Computed values

Compound	Symmetry	Method	Result
trigonal MoSe3Te3Zr2	P3m1	r²SCAN+rVV10	elastic constant C33 40.24 GPa; elastic constant C44 15.70 GPa; Hill-averaged Poisson ratio 0.206
Ir3NiSi2	P-4m2	GGA-PBEsol	elastic constant C33 425.4 GPa; elastic constant C44 48.69 GPa; Drude plasma energy ħω_p averaged over directions 6.870 eV; basal-plane Drude plasma energy ħω_p 7.057 eV; Drude plasma energy ħω_p along the c axis 6.479 eV; bulk resistivity × MFP, directional mean 7.746 10⁻¹⁶ Ω m²
SrSnTeO6	P312	HSE	elastic constant C33 105.0 GPa; elastic constant C44 39.09 GPa; Hill-averaged Poisson ratio 0.289; polycrystalline longitudinal elastic wave velocity v_l 5.484 km s⁻¹; polycrystalline shear wave velocity 2.987 km s⁻¹; Θ_D (elastic) 406.0 K
MoTaAlC	P-6m2	GGA-PBEsol	elastic constant C33 333.8 GPa; elastic constant C44 153.1 GPa; Hill-averaged Poisson ratio 0.234; polycrystalline longitudinal elastic wave velocity v_l 6.253 km s⁻¹; polycrystalline shear wave velocity 3.684 km s⁻¹; Θ_D (elastic) 508.9 K
Rb2InScS4	P-3m1	GGA-PBEsol	elastic constant C33 93.50 GPa; elastic constant C44 26.92 GPa; Hill-averaged Poisson ratio 0.265; polycrystalline longitudinal elastic wave velocity v_l 4.684 km s⁻¹; polycrystalline shear wave velocity 2.650 km s⁻¹; Θ_D (elastic) 303.8 K
rhombohedral Al4CuInO8	R3m	HSEsol	elastic constant C33 412.0 GPa; elastic constant C44 80.40 GPa; Hill-averaged Poisson ratio 0.297; polycrystalline longitudinal elastic wave velocity v_l 8.016 km s⁻¹; polycrystalline shear wave velocity 4.310 km s⁻¹; Θ_D (elastic) 670.4 K
Ti3S2Se3Te	P3m1	rVV10	elastic constant C33 46.23 GPa; elastic constant C44 12.07 GPa; Hill-averaged Poisson ratio 0.257
rhombohedral AlAs3BiIn3	R3m	GGA-PBEsol	elastic constant C33 92.72 GPa; elastic constant C44 18.97 GPa; Hill-averaged Poisson ratio 0.318; polycrystalline longitudinal elastic wave velocity v_l 3.718 km s⁻¹; polycrystalline shear wave velocity 1.921 km s⁻¹; Θ_D (elastic) 208.4 K
Sc6InAgZn4	I4/mmm	GGA-PBEsol	elastic constant C33 110.5 GPa; elastic constant C44 67.24 GPa; Hill-averaged Poisson ratio 0.291; polycrystalline longitudinal elastic wave velocity v_l 4.975 km s⁻¹; polycrystalline shear wave velocity 2.699 km s⁻¹; Θ_D (elastic) 337.0 K
hexagonal GaHf2O	P6_3/mmc	HSE	elastic constant C33 239.5 GPa; elastic constant C44 95.40 GPa; Hill-averaged Poisson ratio 0.267; polycrystalline longitudinal elastic wave velocity v_l 4.820 km s⁻¹; polycrystalline shear wave velocity 2.719 km s⁻¹; Θ_D (elastic) 362.8 K
tetragonal Al2TaW5	P-4m2	GGA-PBEsol	elastic constant C33 495.2 GPa; elastic constant C44 118.9 GPa; Hill-averaged Poisson ratio 0.263; polycrystalline longitudinal elastic wave velocity v_l 5.368 km s⁻¹; polycrystalline shear wave velocity 3.043 km s⁻¹; Θ_D (elastic) 404.4 K
tetragonal BaHgIn3	I-4m2	r²SCAN	elastic constant C33 64.05 GPa; elastic constant C44 10.19 GPa; Hill-averaged Poisson ratio 0.357; polycrystalline longitudinal elastic wave velocity v_l 2.720 km s⁻¹; polycrystalline shear wave velocity 1.281 km s⁻¹; Θ_D (elastic) 138.6 K
tetragonal CaGa4V2	I4/mmm	HSE	elastic constant C33 251.8 GPa; elastic constant C44 70.25 GPa; Hill-averaged Poisson ratio 0.216; polycrystalline longitudinal elastic wave velocity v_l 5.920 km s⁻¹; polycrystalline shear wave velocity 3.561 km s⁻¹; Θ_D (elastic) 462.8 K
rhombohedral CaMn3O6	R3	GGA-PBEsol	elastic constant C33 174.4 GPa; elastic constant C44 63.90 GPa; largest atomic spin magnetic moment 3.583 μB; Hill-averaged Poisson ratio 0.299; polycrystalline longitudinal elastic wave velocity v_l 6.962 km s⁻¹; polycrystalline shear wave velocity 3.725 km s⁻¹
trigonal Be2MgN2	P-3m1	r²SCAN	elastic constant C33 434.2 GPa; elastic constant C44 171.4 GPa; Hill-averaged Poisson ratio 0.148; polycrystalline longitudinal elastic wave velocity v_l 11.95 km s⁻¹; polycrystalline shear wave velocity 7.680 km s⁻¹; Θ_D (elastic) 1278 K
hexagonal B2Ru3Sc	P6/mmm	GGA-PBEsol	elastic constant C33 466.7 GPa; elastic constant C44 136.4 GPa; Drude plasma energy ħω_p averaged over directions 4.599 eV; basal-plane Drude plasma energy ħω_p 3.908 eV; Drude plasma energy ħω_p along the c axis 5.737 eV; bulk resistivity × MFP, directional mean 10.95 10⁻¹⁶ Ω m²